| compound | symmetry | system | functional | remark | result |
|---|---|---|---|---|---|
| NaV(SO4)2 | C2/m | at 300 K | r²SCAN+U | - | 4ph percentage of the scattering rate of heat-carrying modes 11; off-diagonal contribution to lattice thermal conductivity in percent 16 |
| tetragonal BaTiO3 | P4mm | Eu on Ba's site | r²SCAN with HSE06 band edges | By its imaginary polar vibration the perfect crystal would distort at 0 K, and these numbers are for the undistorted form | (0/-1) charge transition level below the CBM 0.03 eV |
| FeNi3Pt4 | I4/mmm, no. 139 | - | r2SCAN | - | principal EFG component Vzz at the Pt site 8.06 ×10²¹ V/m²; Pt quadrupolar asymmetry parameter ηQ 0.14 |
| amorphous Ni–Nb–Ta–B (61 at.% Ni, 21 at.% Nb, 9 at.% Ta and 9 at.% B) | - | - | r2SCAN | a learned potential made the glass; the density missed its lab check | E 136.955 GPa; mean coordination by solid-angle shells 11.917; mean bond length by solid-angle shells 2.579 Å |
| Cs3BiF7 | Cm | - | r2SCAN | - | electron effective mass m* 9.70 m_0 |
| chalcopyrite ZnGeSb2 | - | - | HSE06 with spin–orbit coupling | - | S (undoped, τ ∝ 1/DOS, 300 K) -447 μV K⁻¹; S (undoped, τ ∝ 1/DOS, 900 K) -23 μV K⁻¹ |
| Na2Co2MnO6 | C2/m, no. 12 | - | r²SCAN with spin–orbit coupling | - | m_orb(Co) for M ∥ [0.97 0 1] 0.003 Bohr magnetons; m_orb(Mn) for M ∥ [0.97 0 1] -0.013 Bohr magnetons; m_orb(Co) for M ∥ [1 0 −0.63] 0.000 Bohr magnetons; m_orb(Mn) for M ∥ [1 0 −0.63] -0.012 Bohr magnetons |
| film of PtSe2(0001) (P-3m1) on Bi2O2S(110) (Pnnm) | - | - | r²SCAN+rVV10 with HSE06 band edges | this method failed a lab check: a barrier's change between two metals on one substrate | n-type Schottky barrier height 0.72 eV |
| Cu2GaAlSe4 | I-42m | Cu on Ga's site | HSE06 | - | (-1/-2) charge transition level above the VBM 0.71 eV; (-1/-2) charge transition level below the CBM 0.65 eV |
| Rb6OCl3 | R-3c, no. 167 | - | r²SCAN+rVV10 | - | mean net atomic charge of Rb from Bader analysis 0.76 e; mean net atomic charge of O from Bader analysis -1.49 e; mean net atomic charge of Cl from Bader analysis -0.89 e |
| K2Os(OH)6 | P-1 | - | r2SCAN | - | calculated Eg^dir 0.99 eV; calculated fundamental gap including spin–orbit effects 0.86 eV |
| GaSb(100) (F-43m) covered by InAs(100) (F-43m), fit 2 | - | - | r²SCAN+rVV10 | - | W_sep 1.74 J m⁻²; interfacial dipole step Δ_dip -0.02 eV |